Calculated properties

compound, system, method, remark, result
rutile cell of 8 TiO₂ formula units with 2 Ti replaced with Ga and 1 O atom removed, "epitaxial (001) film at a biaxial strain of 0%, most stable of the arrangements tested, Cm phase", DD-PBE0 on r2SCAN+rVV10 geometries, not checked against measurements, theoretical band-gap energy 3.54 eV
a (001) superlattice of rutile TiO2 and GeO2, "3 and 3 cation planes in turn, stress-free, space group Amm2", r2SCAN+rVV10, not checked against measurements, theoretical band-gap energy 2.23 eV
antipolar orthorhombic (Pbca) HfO2, "clamped to the polar phase's (011) plane at -1% biaxial strain, in its own lowest orientation", DFT-r2SCAN, not checked against measurements, theoretical band-gap energy 4.91 eV
zinc blende AlN with Ti on 4.17% of the cation sites and C on 4.17% of the anion sites, "stress-free, one quasi-random Al46Ti2C2N46 cell", DFT-PBEsol, the same calculation in HSE06 missed its lab check, theoretical band-gap energy (counting any defect levels) 2.72 eV
O-deficient orthorhombic Pca2_1 Hf₀.₅Zr₀.₅O₂ with uncompensated vacancies on 3.12% of the O sites, "zero stress, one Hf₁₆Zr₁₆O₆₂ SQS supercell, coherent switching, oxygen moving across the cation planes, Pbcm pathway", HSE06 on r2SCAN+rVV10 geometries, -, theoretical band-gap energy (at the transition state) 2.71 eV
"wurtzite GaN with Sc on 41.7% of the cation sites, with the dopants confined to every second basal plane", "stress-free, Ga28Sc20N48 cell", DFT-HSE06, this method missed its lab check, theoretical band-gap energy (counting any defect levels) 3.52 eV
perovskite CaTiO3 with 4 Zr for Ti in 8 formula units, "one quasi-random cell, stress-free, space group P1", DFT-PBEsol, not checked against measurements, theoretical band-gap energy 3.02 eV
"polar orthorhombic (Pca2_1) HfO₂, Y on 6.25% of cation sites, compensating O vacancies on 1.56% of O sites, uncompensated O vacancies on 3.12% of O sites", "zero stress, one Hf₃₀Y₂O₆₁ special quasirandom structure (SQS)", DFT-PBEsol, not checked against measurements; an electronic state is unsure, theoretical band-gap energy (counting any defect levels) 0.83 eV
Ba-doped monoclinic HfO₂ (P21/c) with Ba on 6.25% of cation sites and charge-compensating vacancies on 3.12% of O sites, "0% biaxial strain relative to the polar phase's (001) plane, lowest-energy orientation for this phase, one Hf₃₀Ba₂O₆₂ SQS cell", DFT (LDA), not checked against measurements, theoretical band-gap energy (counting any defect levels) 3.38 eV
"wurtzite AlN alloyed with Ca and Zr at 16.7% and 16.7% of the cation sites, respectively", "(0001) epitaxial film, -1% biaxial strain, alloy modeled by one Al₃₂Ca₈Zr₈N₄₈ SQS", HSE06 on r2SCAN+rVV10 geometries, this method missed its lab check, theoretical band-gap energy (counting any defect levels) 2.69 eV
"Zn-Si codoped zincblende AlN with 4.17% and 4.17% of the cations replaced, respectively", "zero stress, one Al₄₄Zn₂Si₂N₄₈ special quasirandom structure (SQS)", HSE06 on r2SCAN+rVV10 geometries, this method missed its lab check, theoretical band-gap energy (counting any defect levels) 3.31 eV
polar orthorhombic (Pca21) Hf0.5Zr0.5O2 with Si on 6.25% of the cation sites and uncompensated vacancies on 1.56% of the O sites, "stress-free, one quasi-random Hf15Zr15Si2O63 cell", DFT (LDA), not checked against measurements, theoretical band-gap energy (counting any defect levels) 2.45 eV
polar orthorhombic (Pca21) ZrO₂ with Ca on 3.12% of the cation sites and compensating vacancies on 1.56% of the O sites, "0% biaxial strain relative to the polar phase's (001) plane, lowest-energy orientation for this phase, one Zr₃₁CaO₆₃ SQS cell", HSE06 on r2SCAN+rVV10 geometries, not checked against measurements, theoretical band-gap energy (counting any defect levels) 5.02 eV
monoclinic (P21/c) ZrO2 with In on 6.25% of the cation sites and compensating vacancies on 1.56% of the O sites, "stress-free, one quasi-random Zr30In2O63 cell", DFT-HSE06, not checked against measurements, theoretical band-gap energy (counting any defect levels) 4.97 eV
180° domain wall on the (112̄0) plane in wurtzite InN, "armchair IDB, -2% biaxial strain in the c-plane", r2SCAN+rVV10, not checked against measurements; one structure has almost no gap; small changes of the gap are unreliable, "theoretical band-gap energy (of a single domain, on the supercell's k-mesh) 0.02 eV; theoretical band-gap energy (with the walls, on the supercell's k-mesh) 0.07 eV; valence band edge relative to the single-domain value 0.00 eV; ΔE_CBM (vs. single domain) 0.06 eV"
Lu-substituted GaN in the rocksalt structure (Lu cation-site fraction 16.7%), "zero stress, one Ga₄₀Lu₈N₄₈ special quasirandom structure (SQS)", HSE06 on r2SCAN+rVV10 geometries, this method missed its lab check, theoretical band-gap energy (counting any defect levels) 2.30 eV